fluorinated α-Al2O3(0001), with 15.3 F per nm², ligand transfer F* + B(CH3)3 → CH3* + BF(CH3)2, which hands CH3 to a top Al atom (originally bonded to 3 O and 3 F), 1.37 nm² cell | rev-vdW-DF2//r2SCAN+rVV10 (remark: not checked against measurements; a surface atom is also pulled from its site) | energy of reaction from the isolated reactants to the adsorbed products, without desorption 1.76 eV
HI* → H* + I* on N(CH₃)₂-precovered Mo(110) (4.5 N(CH₃)₂/nm²), cell cross-section 1.12 nm^2 | RPBE//rev-vdW-DF2 (remark: the layer rearranges into a higher form than its reference, and a lower one may exist; the saddle is mainly another motion than the bond's breaking) | reverse activation energy relative to the separately adsorbed products 2.51 eV
GaMe3 adsorbed on Si(111), with one F on each top Si atom, coverage 0.87 per nm², intact | r2SCAN+rVV10 (remark: an idealized termination) | adsorbate net charge from Bader analysis 0.03 e | ΔE_vac on adsorption 0.09 eV
In₂O₃ with an amorphous structure, O atom (bonded to 3 In; 3.28 Å from the defect) at an O vacancy holding two H (charge +2; as one H on metal and a hydroxyl; the missing O was bonded to 3 In; nearest metals In at 2.2 Å, In at 2.3 Å, In at 2.4 Å, In at 3.2 Å and In at 3.2 Å) | r²SCAN (remark: not checked against measurements; a learned potential made the glass; without the cell's charged background, about 0.2 eV higher per unit of positive charge; with the core hole its sign may differ) | O 1s XPS binding energy shift (initial-state approximation) referenced to the mean of all O sites in the defect-free film 0.03 eV | initial-state oxygen 1s core-electron binding energy minus that of the same atom without the defect -0.01 eV
Co(PF₃)₃ on the (0001) surface of cobalt | rev-vdW-DF2 (remark: a bond is so stretched that an adsorbate may be little more than its pieces; a ligand is bound by another atom than usual; some starts fell apart, so it may be short-lived) | shortest cobalt-cobalt bond from adsorbate to surface 2.22 Å | minimum adsorbate–surface P–Co distance 2.05 Å | largest F-P bond length inside the adsorbate 1.67 Å | cobalt–fluorine bond length in the adsorbate 2.21 Å
amorphous In-Ga-Zn oxide (In:Ga:Zn = 2:1:3), Zn atom (bonded to 4 O; 3.55 Å from the defect) at interstitial H (charge -1; as a hydroxyl; nearest metals Zn at 2.5 Å, In at 2.7 Å, Zn at 2.7 Å, Zn at 2.8 Å and In at 3.1 Å) | LAK on r2SCAN geometries (remark: such values missed their lab check; a learned potential made the glass; metals trap two of the electrons, and in HSE06 such forms are almost never as stable as charge +1; includes a lasting rearrangement of the glass) | zinc-67 quadrupolar coupling C_Q 13.7 MHz
amorphous oxide of In and Zn in the atomic ratio 2:1, O atom (of a hydroxyl; neighbours Zn at 2.09 Å (which has 3 O), In at 2.33 Å (6 O), In at 2.35 Å (6 O); H at 0.982 Å; 0.98 Å from the defect) at interstitial H (charge -1; as a hydroxyl; nearest metals Zn at 2.4 Å, Zn at 2.6 Å, In at 2.7 Å, In at 2.8 Å and In at 2.8 Å) | HSE06 ΔSCF on r2SCAN geometries (remark: a learned potential made the glass; it may ionize in a larger cell; metals trap two of the electrons, and in HSE06 such forms are almost never as stable as charge +1; without the cell's charged background, about 0.2 eV higher per unit of positive charge) | ΔEB(O 1s) with respect to the pristine-film O average 1.53 eV
W self-diffusion along the coincidence interface of W(001) with TiN(001), coincidence-site match of 8:9 surface cells, θ = 45°, TiN strain -0.2%, -0.2% | PBEsol (remark: the same calculation in r2SCAN missed its lab check; an idealized interface; may depend on the cell's width; the path in the bulk is nearly flat, and its top is unsure) | minimum activation energy over directions, referenced to bulk diffusion -1.72 eV